First-principles data

- amorphous InGaZnO₄ surface with 6.9 OH groups per nm², band of the symmetric C-H stretch of CH3 bonded to C (3 modes per cell) at the reacting site before the step O-H* + O-SiH2(NHtBu)* → (O)2SiH2* + tBuNH2 (earlier: SiH2(NHtBu)2 binds at O-H and loses NHtBu as tBuNH2), A_cell = 1.2 nm²: r2SCAN+rVV10 (remark: such values missed their lab check in r2SCAN+rVV10; one small patch, and a learned potential made the glass) harmonic vibrational frequency of the band's lowest mode 2981 cm⁻¹, highest harmonic normal-mode frequency within the band 3021 cm⁻¹, harmonic wavenumber for polarization perpendicular to the surface 3014 cm⁻¹, harmonic wavenumber ν̃ probed by an in-plane electric field 2989 cm⁻¹
- CH₃OH* + O* → CH₃O* + OH* over Ru(0001) at an O precoverage of 5.9 per nm², lateral cell area: 1.02 nm²: r2SCAN+rVV10//rev-vdW-DF2 (remark: the same calculation in rev-vdW-DF2 missed its lab check on clean surfaces' barriers) activation energy relative to the separately adsorbed reactants 0.39 eV, activation barrier for the back reaction starting from separately adsorbed products 0.06 eV, E_TS(covered) − E_TS(clean), both relative to the gas phase 0.28 eV
- W [Pm-3n], palladium impurity atoms dissolved: RPBE on r2SCAN geometries (remark: the same calculation in r2SCAN missed its lab check) activation energy for interstitial diffusion at equilibrium, referenced to the most stable site 6.97 eV
- hydroxylated α-Al2O3(0001), with 15.3 bridging OH per nm², reaction O-H* + Sb(NMe2)3 → O-Sb(NMe2)2* + HNMe2 (first ligand exchange), 1.37 nm² cell: ωB97M-V//r2SCAN+rVV10 (remark: r2SCAN+rVV10 missed its lab check on barriers; includes a rearrangement after desorption) ΔE‡_overall, largest rise from any state to a subsequent one, desorption step included 0.81 eV
- (0001) surface of α-quartz SiO₂ bearing 9.7 geminal silanols per nm², band of the antisymmetric Si-O stretch of OH bonded to Si (mixed with the bend of OH bonded to Si; 2 modes per cell) at the reacting site before the step O-H* + HfCl4 → O-HfCl3* + HCl, A_cell = 1.4 nm²: r2SCAN+rVV10 mean length of the bonds involved in the stretch 1.624 Å, longitudinal Cartesian force constant between the bonded atoms 26.6 eV/Å², fraction of the band's vibrational character from the assigned motion 62 %
- gas-phase dissociative electron attachment e⁻ + Sc(NH2)(NEtMe)2 → Sc(NEtMe)2⁻ + NH2: PBE0-D3(BJ)//ωB97X-D3(BJ) (remark: not checked against measurements) E_th (thermochemical, 0 K) 3.71 eV
- BCl₃ on clean tetragonal SrTiO₃(001) with an outermost TiO₂ layer, adsorbed as the whole molecule, 0.83 per square nanometre: r2SCAN+rVV10 (remark: not checked against measurements; the real surface's reconstruction is left out) adsorption energy E_ads (negative = exothermic) -2.58 eV
- Si(110) with adsorbed H covering the rest of the surface, band of the wag of AsH2 bonded to Ge (mixed with the bend of GeH bonded to Ge and two Si; rock of AsH2 bonded to Ge; one mode per cell) at the reacting site after the step AsH3(g) → AsH2* + H* (at two bonded surface atoms (bare Ge and bare Ge)), A_cell = 1.3 nm²: rev-vdW-DF2 (remark: the product may have lower forms) harmonic frequency 547 cm⁻¹
- reaction Ir(CH2CHCHCH2)(Cp)* → Ir(Cp)* + CH2CHCHCH2* on Ir(211) precovered with 7.7 CO per nm², lateral cell area: 1.82 nm²: harmonic transition-state theory on rev-vdW-DF2 (remark: this method missed its lab check on clean surfaces' barriers; the saddle has no imaginary mode on a rigid slab; may be too fast, as any rise to the separated fragments isn't counted) log₁₀ of the forward rate constant k_f (s⁻¹) at 200 °C 9.4, log₁₀ of the forward rate constant k_f (s⁻¹) at 300 °C 10.0, log₁₀ of the forward rate constant k_f (s⁻¹) at 400 °C 10.4, log10 of the unblocked reaction probability per gas-surface encounter at 300 °C (no blocking by the layer) 0.0
- nitrogen on the oxygen site near the interface of a-HfO₂ on a-In₃GaZn₂O₈, a-HfO₂ side, 0.5 Å from interface 1, local coordination 2 Hf + 1 In + 1 Zn: HSE06 (remark: one site in one model; a metastable level; includes a wider rearrangement of the stack; not converged with the cell's size; this method missed its lab check; includes rebonding) 1D configuration coordinate offset ΔQ, charge states +3/+2 23.9 amu^½ Å
- MoP [P-6m2], vacancy-assisted Pd migration, Mo-site species + V_Mo pair, chemical-potential range cut off by elemental precipitation or spontaneous vacancies, stability against other compounds not imposed: RPBE on r2SCAN geometries (remark: the same calculation in r2SCAN missed its lab check; a structure wasn't relaxed in its final electronic state; an upper bound; diffusion in real samples may be far faster) Mo-rich activation energy for diffusion via equilibrium vacancies 5.60 eV, P-rich activation energy for diffusion via equilibrium vacancies 4.35 eV
- amorphous multicomponent oxide with In, Ga and Zn cations in a mole ratio of 1:4:1, Ga atom (bonded to 5 O; 2.53 Å from the defect) at interstitial H (charge +1; as a hydroxyl; nearest metals Ga at 2.5 Å, Ga at 2.6 Å, Ga at 2.6 Å, Ga at 3.1 Å and Ga at 3.2 Å): r²SCAN (remark: such values missed their lab check; a learned potential made the glass) ⁷¹Ga QCC (C_Q) 15.2 MHz, EFG asymmetry parameter η 0.47
- OH-terminated m-ZrO₂(-111) (4.5 bridging OH nm⁻²), Hf atom (bonded to 4 I, and to 2 O of the surface) of intact adsorbed HfI4, coverage = 0.75/nm2: HSE06 ΔSCF on r2SCAN+rVV10 geometries (remark: its lab check passed, but had no case like this; its calibration, in a metal, may not carry over; a bond of the surface opens; less sure for a transition metal in a compound) Hf 4f7/2 binding energy (referenced to the vacuum level of the adsorbate-free surface, calibrated to one measured line) 21.36 eV
- wurtzite AlN [P6₃mc], Zn-H pair (Zn_{Al}–Hᵢ), charge +1, spin 1/2, about Cs symmetry, nucleus: Al with 4 N at 1.86 to 1.94 Å, 1.94 Å from the atom with the most spin: r2SCAN on HSE06 geometries (remark: the isotropic part lacks core polarization) ²⁷Al isotropic hyperfine coupling constant -17.0 MHz, axial part b of the aluminum-27 hyperfine interaction (A∥ = A_iso + 2b) 0.83 MHz
- a free-standing (0001) film of 6 cation layers cut from hexagonal (P-3m1) La2O3, indexed on a 3.9 × 3.9 × 6.1 Å cell, 2×2 cell, bare, doped with 1 Sc for La per 53 Å² cell, dopants in the second cation layer: PBEsol on r2SCAN+rVV10 geometries (remark: not checked against measurements) solution energy (taking up bixbyite Sc2O3 and giving off hexagonal La2O3) 0.802 eV per Sc, Δ(E_vac,near − E_vac,far) on doping (faces near to and far from the dopants) 0.13 eV
- α-GaN, O at an interstitial site (Oᵢ), charge -2, C3v symmetry, local vibrational mode: the highest of 3 found about its light atoms, degenerate: r²SCAN ν_harm(¹⁸O) − ν_harm(¹⁶O) for isotopic substitution of the defect O -5.3 cm⁻¹, isotopic shift in harmonic frequency on replacing ¹⁴N with ¹⁵N at a site 2.36 Å from the defect's O -22.8 cm⁻¹
- In dangling bond (back-bonded to two P and one O) near the Al₂O₃/In-terminated InP(001) interface, 0.4 Å into the InP from interface 2, the lower cation-terminated (001) face of InP against Al2O3, total charge +1, reaction: In-H → bare In + H in a nearby bond: HISS + transition-state theory with a kT/h prefactor (remark: one path at one site in one model; the atom ends bonded to another, not bare; the bonds that change differ from those named; the products have a lower arrangement; not checked against measurements) log10 k_r (s⁻¹, ZPE-corrected, T = 125 °C) 3.7, log10 k_r (s⁻¹, ZPE-corrected, T = 400 °C) 7.7
- HfO₂(-111) (monoclinic, hydroxylated, terminal OH 2.3/nm², bridging OH 2.3/nm²), band of the Hf-F stretch of F bonded to Hf and Mo (one mode per cell) at the reacting site after the step O-MoF5* + H2O → O-MoF4(OH)* + HF (earlier: MoF6 binds at O-H and loses F as HF), A_cell = 1.3 nm²: PBEsol (remark: such values missed their lab check in r2SCAN+rVV10; other bonds also changed, which the equation doesn't show; the product may have lower forms; less sure, as it couples to atoms that were held) harmonic frequency 429 cm⁻¹
- a free-standing (-111) film of 6 cation layers cut from monoclinic (P21/c) HfO2, with 2 H2O taken up on each face, doped with 1 Si for Hf per 44 Å² cell, dopants in the outermost cation layer: PBEsol on r2SCAN+rVV10 geometries (remark: the same calculation in r2SCAN+rVV10 missed its lab check; includes a lasting rearrangement of the host) energy change on moving Si from the middle of the film to this site (negative if favorable) -1.153 eV per Si
- hydroxylated hexagonal La₂O₃(0001) surface at a coverage of 10.0 OH nm⁻², surface O atom (bonded to 3 La, and to Zr of the adsorbate; 0.1 Å below the adsorbate-free surface's top heavy atom) beside the adsorbed product of the step O-H* + O-Zr(C5H5)(NMe2)2* → (O)2Zr(C5H5)(NMe2)* + HNMe2 (earlier: ZrCp(NMe2)3 binds at O-H and loses NMe2 as HNMe2), coverage = 0.83/nm2: r2SCAN ΔSCF on r2SCAN+rVV10 geometries (remark: its lab check passed, but had no case like this; one of several forms of this termination; the surface is metastable, as it has a lower form; the substrate's O line converged slowly; the product may have lower forms; a little less sure, as it converged slowly) binding energy offset of the oxygen 1s photoemission peak from the substrate's own peak 0.57 eV, O 1s core-level shift from the substrate line (final-state part only) 0.17 eV
- amorphous ternary oxide containing indium and zinc in a mole ratio of 1 to 5, Zn atom (bonded to 4 O; 2.71 Å from the defect) at interstitial H (charge -1; as a hydroxyl; nearest metals Zn at 2.5 Å, Zn at 2.6 Å, Zn at 2.6 Å, Zn at 2.7 Å and In at 2.7 Å): r²SCAN (remark: such values missed their lab check; a learned potential made the glass; it may ionize in a larger cell; metals trap two of the electrons, and in HSE06 such forms are almost never as stable as charge +1; includes a lasting rearrangement of the glass) ⁶⁷Zn quadrupole coupling constant (C_Q) 13.8 MHz, EFG asymmetry parameter η 0.47
- vitreous Al₃O₃N, reaction Al-O + HBr → Al-Br + H-O of one molecule with one Al-O bond, for one typical Al–O bond of length 1.84 Å, Al bound to 4 O and 1 N, departing O bound to 3 Al, Al–O–Al angles of 95° and 122° to this bond: r2SCAN on r2SCAN+rVV10 geometries (remark: the same calculation in r2SCAN+rVV10 missed its lab check on reaction energies; a learned potential made the glass; other bonds change too; the search is unsure in glasses with a metal; the attacked bond doesn't fully break) ΔE_rxn (vs. free molecule + empty glass, negative = favourable) 3.83 eV
- Hf adatom on Re(0001): transition-state theory on r2SCAN+rVV10 (remark: this method missed its lab check on barriers) adatom hop rate per path along the easy diffusion direction at 25 °C 2.1e+07 s⁻¹, adatom hop rate per path along the easy diffusion direction at 100 °C 2e+08 s⁻¹, adatom hop rate per path along the easy diffusion direction at 250 °C 2.6e+09 s⁻¹, adatom hop rate per path along the easy diffusion direction at 400 °C 1.1e+10 s⁻¹
- 4H-SiC [P63mc], Be on Si's site next to P on C's site, in its lowest form at each charge: HSE06 (remark: not checked against measurements) hydrostatic strain-induced shift in formation energy for charge state q = 0 at ΔV/V = -1.5% 169 meV, hydrostatic strain-induced shift in formation energy for charge state q = 0 at ΔV/V = +1.5% -169 meV, change in defect formation energy at -2% biaxial strain in the (001) plane for charge state 0 305 meV, change in defect formation energy at -1% strain under uniaxial stress along [100] for charge state 0, most favorable orientation 6 meV, change in defect formation energy at +1% strain under uniaxial stress along [100] for charge state 0, most favorable orientation -120 meV